Computed values

[r²SCAN] F at the Σ17 (410)[001] symmetric tilt grain boundary in fcc Cu, one solute atom per 0.79 nm² (remark: not checked against measurements): FS segregation energy with the solute staying at the site exposed by cleavage, substitutional site in bulk Cu as zero (negative = bound) = -2.43 eV
[HSE06 on r2SCAN geometries] amorphous In-Zn oxide (In:Zn = 1:5), Zn atom (bonded to 4 O at 1.90 to 2.02 Å), defect-free, quenched sample 6 (remark: such values missed their lab check; a learned potential made the glass): ⁶⁷Zn C_Q = 20.2 MHz
[r2SCAN ΔSCF on r2SCAN+rVV10 geometries] β-Si3N4(0001) slab terminated by 6.0 NH2 and 6.0 NH per square nanometer of surface, Ta atom (in C12H29N3Ta; bonded to 3 N, and to N of the surface) of the adsorbed product of the step N-H* + Ta(NtBu)(NEt2)3 → N-Ta(NtBu)(NEt2)2* + HNEt2, coverage 0.67 per nm² (remark: not checked against measurements; the product may have lower forms; less sure for a transition metal in a compound): core-level Ta 4f7/2 binding-energy shift (relative to Ta bonded to 4 N in gaseous Ta(NtBu)(NEt2)3) = -0.57 eV, initial-state part of the Ta 4f7/2 shift (relative to Ta bonded to 4 N in gaseous Ta(NtBu)(NEt2)3) = 0.18 eV, final-state (screening) part of the Ta 4f7/2 shift (relative to Ta bonded to 4 N in gaseous Ta(NtBu)(NEt2)3) = -0.75 eV
[r²SCAN] amorphous In-Ga-Zn oxide (In:Ga:Zn = 1:4:1), O atom (bonded to 1 In and 2 Ga at 1.87 to 2.10 Å), defect-free, quenched sample 8 (remark: such values missed their lab check; a learned potential made the glass): NQCC C_Q for ¹⁷O = 3.29 MHz, quadrupolar asymmetry parameter ηQ = 0.69
[r²SCAN] non-crystalline Ga-Zn oxide of metal composition Ga:Zn = 1:1, Zn atom (bonded to 5 O; 3.94 Å from the defect) at an O vacancy (charge 0; the missing O was bonded to 2 Ga and 1 Zn; nearest metals Ga at 1.5 Å, Ga at 1.6 Å, Zn at 2.3 Å, Zn at 3.3 Å and Ga at 3.6 Å) (remark: not checked against measurements; a learned potential made the glass; with the core hole its sign may differ): Zn 1s binding energy shift without final-state effects, relative to the Zn average in the defect-free film = 0.34 eV, defect-induced initial-state shift in the Zn 1s binding energy of the same atom = 0.10 eV
[optB86b-vdW on r2SCAN geometries] W2C (P-31m), Mn migration by the interstitial mechanism: μ(Mn) at the transition state = 0.84 μ_B
[rev-vdW-DF2] the reaction SiHCl3* → SiHCl2* + Cl* on Si-terminated IrSi(011) (axes b < a < c) precovered with 3.8 PF3 per nm², 1.57 nm² cell (remark: this method missed its lab check on clean surfaces' barriers; a lower path, on which other bonds change too, may exist; the clean surface's value is doubtful): TS energy shift, covered minus clean surface, gas-referenced = 1.25 eV
[optB86b-vdW on r2SCAN geometries] CoSi2 (Fm-3m), Zn on Co's site (remark: not checked against measurements): solution energy of Zn relative to bulk Zn and bulk Co = 2.23 eV
[TASK] B on Si's site with added H near the interface of HfO2/SiO2 on Si0.75Ge0.25(001) strained to Si, 7.3 Å into the Si0.75Ge0.25 from interface 1, the upper (001) face of Si0.75Ge0.25 against SiO2 (remark: one site in one model; shallow levels aren't counted): q (E_VBM ≤ EF ≤ E_CBM, Si0.75Ge0.25) = 0.00 e
[ωB97M-V/SMD//B3LYP-D4 with 12 explicit outer waters] the aqueous equilibrium [Pb(H3SiO4)(H2O)3]⁺ + H3SiO4⁻ ⇌ [Pb(H3SiO4)2(H2O)2] + H2O, ligand, in any protonation state: silicate (remark: this method missed its lab check; the method's mean absolute error on like measurements is 2.5 log units): log stability constant (log₁₀ K) at 25 °C = 4.6, standard Gibbs free energy change for the reaction at 25 °C = -26.1 kJ mol⁻¹
[ωB97M-V//r2SCAN+rVV10] (111)-oriented β-PbF2 surface, reaction Pb* + 2 F* + TMEDA(g) → Pb vacancy + PbF2(TMEDA)(g) (TMEDA = tetramethylethylenediamine) at a top Pb atom (originally bonded to 7 F), 1.35 nm² cell (remark: not checked against measurements; the vacancy's form may be peculiar to r2SCAN+rVV10): energy change of the overall reaction per etched atom = 1.48 eV
[r²SCAN] nickel monosilicide (Pnma), (100) face, MnP-type structure, axes b < a < c, 15.3 Å slab, relaxed in the 1×1 cell, cut between atomic planes 0.73 Å apart, with Si outermost on both sides, for the Si atom 2.43 Å below the outermost atom (remark: may depend on the slab's thickness): outward displacement from the ideal bulk position = 0.03 Å, in-plane displacement from the bulk position = 0.02 Å, partial charge from Bader analysis = 0.53 e, d_min(Si-Ni) = 2.254 Å
[harmonic transition-state theory on RPBE//rev-vdW-DF2] bond-breaking step Ir(CH2CHCH2)(CO)3* → Ir(CH2CHCH)(CO)3* + hydrogen adatom on iridium (211) with a preadsorbed CH2CHCH2 density of 2.2 nm⁻², 1.82 nm² cell (remark: may be too fast, as any rise to the separated fragments isn't counted): log10 of the reactive sticking coefficient at 300 °C, neglecting site blocking by the layer = -5.0
[rev-vdW-DF2//r2SCAN+rVV10] dried amorphous SiO2, with strained, exposed Si and 1.4 free OH per nm², reaction O-H* + AlMe3 → O-AlMe2* + CH4 (first ligand exchange), 1.45 nm² cell (remark: not checked against measurements; one patch of a glass that a learned potential made): E_ads before reaction (negative = bound) = -0.86 eV, reaction energy ΔE, separated reactants → separated products = -2.16 eV, energy change from separated reactants to products still adsorbed on the surface = -2.24 eV, product desorption energy = 0.08 eV
[BEEF-vdW on rev-vdW-DF2 geometries] bare Mo(110) substrate, ordered monolayer of the thiol C6HF5S (R-SH → RS* + ½ H2, R = pentafluorophenyl), 4.09 molecules per nm², 2 per cell (remark: not checked against measurements): energy change per molecule on reaction of the gas with the uncoated surface (negative if energy is released) = -2.41 eV, work function of the surface without the monolayer = 4.80 eV
[LAK on r2SCAN geometries] non-crystalline In-Ga oxide of metal composition In:Ga = 1:2, O atom (bonded to 3 Ga; 2.05 Å from the defect) at interstitial H (charge +1; as a hydroxyl; nearest metals Ga at 2.5 Å, In at 2.6 Å, Ga at 2.7 Å, Ga at 2.8 Å and In at 3.2 Å) (remark: such values missed their lab check; a learned potential made the glass): NQCC C_Q for ¹⁷O = 5.20 MHz
[r²SCAN] interstitial H near the HfO2/GaN(0001) interface, 5.1 Å into the GaN from interface 2, the N face, (000-1), of GaN against HfO2, bonded to 1 N at charge +1, bonded to 3 Ga at charge -1, Fermi level at the VBM of GaN, against H2 molecules (remark: one site in one model; not checked against measurements): E_form(q = +1) = -0.66 eV, E_form(q = 0) = 2.88 eV, E_form(q = -1) = 4.18 eV
[r2SCAN+rVV10] polar Pca2₁ phase of Hf0.5Zr0.5O2 with 3.12 cat.% Sr and compensating vacancies on 1.56% of O sites, (111) film at +3% biaxial strain, one quasi-random Zr16Hf15SrO63 cell, uniform polarization reversal with the polar and spacer layers swapping roles (remark: not checked against measurements): polarisation switching barrier = 54.7 meV per formula unit, energy difference between the reversed and initial states at fixed dopant positions = 7.3 meV per formula unit, spontaneous polarization Ps (half the switched charge along c) = 40.5 μC/cm2, out-of-plane component of the spontaneous polarization (Ps) = 22.8 μC/cm2
[ωB97M-V/SMD//B3LYP-D4] H3O⁺-assisted cleavage of the Si–O bond by H3PO4 in water for the SiF3-OSi(OH)3 cluster model of SiO2, 3 further explicit waters, etchant at 1 mol/L, its parts already together, associative path (remark: this method missed its lab check; in ωB97M-V/SMD it lies below a neighboring minimum, so is no barrier from that side): Gibbs energy of activation for TS1 measured from the separated reactants (Si-O formation and H transfer, 25 °C) = 28.8 kJ mol⁻¹
[r2SCAN molecular dynamics] AlAs (F-43m), recoiling Al atom, bonded to 4 As, 144-atom cell at 0 K, kicked about 3° off [100], 53° from pointing at a bonded neighbour, on a line that passes 1.8 Å from the As atom 4.3 Å ahead (remark: not checked against measurements; from the kinematics of one head-on collision with a free atom): lowest H ion impact energy that can deliver the threshold recoil for any residual damage = 171 eV, lowest He ion impact energy that can deliver the threshold recoil for any residual damage = 52.7 eV, lowest B ion impact energy that can deliver the threshold recoil for any residual damage = 29.0 eV, lowest F ion impact energy that can deliver the threshold recoil for any residual damage = 24.4 eV, lowest Ar ion impact energy that can deliver the threshold recoil for any residual damage = 24.6 eV, lowest As ion impact energy that can deliver the threshold recoil for any residual damage = 30.4 eV
[harmonic transition-state theory on r2SCAN+rVV10//rev-vdW-DF2] elementary step CH3CH2I* → CH3CHI* + H* on Cl-covered Rh(111) with 6.0 preadsorbed Cl atoms per nm², 1.01 nm² cell (remark: the same calculation in rev-vdW-DF2 missed its lab check on clean surfaces' barriers; any barrier to entering the layer is left out; the slab's lower magnetic state isn't used): log10 of the reactive sticking coefficient at 300 °C, neglecting site blocking by the layer = -1.4
[GGA-PBEsol] single adatom of Co on Ru(0001) with one quarter of its top-layer sites taken by Bi (remark: the clean slab's structure differs between functionals; the added element's arrangement is assumed): nearest-neighbour distance to Ru at the saddle point for the most facile hop = 2.17 Å, adatom height at the transition state of the easiest hop, relative to the clean surface's outermost atom = 1.02 Å, Bader charge at the saddle point of the lowest-barrier hop = 0.07 e, absolute Hirshfeld spin moment of the adatom at the saddle point of the easiest hop = 1.46 μ_B
[DD-RSH-CAM] wurtzite cadmium selenide, Re-on-Cd substitution (Re_Cd): zero-phonon energy for hole capture at a centre of charge 0 = 1.25 eV, lattice relaxation energy for hole capture by the 0 charge state = 0.49 eV, ⟨ħω⟩ (h⁺ capture, initial q = 0) = 19 meV, lower limit of the Huang-Rhys parameter for hole capture at q = 0 = 26.3, classical nonradiative hole-trapping barrier (defect charge 0 before capture) = 0.29 eV, vertical emission energy for radiative hole capture by the 0 state = 0.75 eV
[HSE06 ΔSCF] ZrO2/SiO2 gate stack on Si(001), Zr atom (bonded to 6 O at 2.01 to 2.15 Å; bonded to the added O; 3.7 Å into the amorphous ZrO2 from the SiO2/ZrO2 interface nearest the channel's lower face) at interstitial O (charge -2; 3.2 Å into the amorphous ZrO2 from the SiO2/ZrO2 interface nearest the channel's lower face) in a stack (remark: atoms' shifts narrowly missed their lab check; one small model of the interface; includes a wider rearrangement of the stack; without the defect, a final state kept from drawing electrons into an empty level; a final state kept from drawing electrons into an empty level): Zr 3d chemical shift relative to the same atom in the absence of the defect = -0.21 eV
[transition-state theory on RPBE//r2SCAN+rVV10] hydroxylated monoclinic HfO2(-111) with 2.3×10¹⁴ cm⁻² terminal and 2.3×10¹⁴ cm⁻² bridging OH groups, reaction O-Sn(NMe2)3* + H2O → O-Sn(NMe2)2(OH)* + HNMe2 (co-reactant's ligand exchange; following O-H* + Sn(NMe2)4 → O-Sn(NMe2)3* + HNMe2; the grafted Sn is bonded to two O of the surface), 1.31 nm² cell (remark: r2SCAN+rVV10 missed its lab check on barriers; a higher saddle may lie on the way; the barrier may be largely the molecule's release from another site): base-10 logarithm of the per-site rate (s⁻¹, per free site) of barrier crossing from the gas at 1 Torr and 300 °C = 1.1, base-10 logarithm of the per-site rate (s⁻¹, per free site) of barrier crossing from the gas at 1 Torr and 400 °C = 1.3, log10 of the rate constant in s⁻¹ from the adsorbed state at 100 °C = 4.2, log10 of the rate constant in s⁻¹ from the adsorbed state at 200 °C = 6.3, log10 of the rate constant in s⁻¹ from the adsorbed state at 300 °C = 7.6, log10 of the rate constant in s⁻¹ from the adsorbed state at 400 °C = 8.5
[r²SCAN] tantalum diboride (P6/mmm), O in an interstitial position (O_i), most stable site, O next to 2 B, O taken from O2 gas (remark: not checked against measurements; the real crystal is probably full of vacancies, unlike this ideal one): solution energy without ZPE correction = 1.50 eV, ZPE-corrected solution energy = 1.58 eV
[LAK on r2SCAN geometries] amorphous In-Ga-Zn oxide (In:Ga:Zn = 4:1:1), O atom (bonded to 2 In and 1 Ga; 2.85 Å from the defect) at an O vacancy with one H 4.0 Å away (charge -1; as H on metal; the missing O was bonded to 4 In; the metals nearest to the vacant site are In at 1.7 Å, In at 1.9 Å, In at 2.0 Å, Zn at 3.7 Å and Ga at 3.8 Å) (remark: such values missed their lab check; a learned potential made the glass; metals trap two of the electrons, and in HSE06 such forms are almost never as stable as charge +1): NQCC C_Q for ¹⁷O = 5.24 MHz
[HSE] oxygen vacancy near the interface between Al2O3 and As-terminated GaAs(001), 1.8 Å into the amorphous Al2O3 from interface 1, the upper As-terminated (001) face of GaAs against Al2O3, at a site bonded to 3 Al (remark: one site in one model): total spin moment in charge state -1 = 1 μ_B, minimum Al–Al distance across the vacancy (q = -1) = 2.55 Å, maximum Hirshfeld spin moment on a single atom (Al), charge state -1 = 0.28 μ_B
[r2SCAN on r2SCAN+rVV10 geometries] clean m-ZrO2(-111), surface O atom (bonded to 2 Zr, and to Si of the adsorbate; 0.1 Å above the adsorbate-free surface's top heavy atom) beside reacted SiMe3(OMe) (split into C3H9Si (on O) and CH3O (on Zr)), coverage 0.75 per nm² (remark: other products may be lower): O Bader charge (ground state) = -1.51 e, net Bader charge of the core-ionized oxygen atom, core-hole charge included = -0.89 e
[rev-vdW-DF2] migration of CH3CH(CH2)CH3 from adsorbed Al(CH3CH(CH2)CH3)(acac) onto the Al/Ru-terminated RuAl(110) surface to leave adsorbed Al(acac), acac: acetylacetonate: dTS(Al-C), breaking bond = 2.46 Å, rigid-slab imaginary frequency at the first-order saddle point, given as a positive number = 105 cm-1, q_Bader(ads) at the TS = 0.37 e, ΔZPE‡ (forward) = 0.01 eV
[r2SCAN+rVV10] Si(001)-2×1 with H termination, reaction CH3(g) + H* → CH4(g) (abstraction by a radical) at a surface Ge atom next to Ge, 2.36 nm² cell (remark: so low a frequency is only rough): transition-state ν_imag (lower bound) = 137 cm-1
[r2SCAN+rVV10//rev-vdW-DF2] CH3NCH2 at Al-terminated ZrAl3(110) (D0₂₃ phase) (remark: the same calculation in rev-vdW-DF2 missed its lab check on binding energies): harmonic free energy of adsorption at 10 Pa and 200 °C = -0.31 eV, harmonic free energy of adsorption at 10 Pa and 300 °C = -0.03 eV, harmonic free energy of adsorption at 10 Pa and 400 °C = 0.25 eV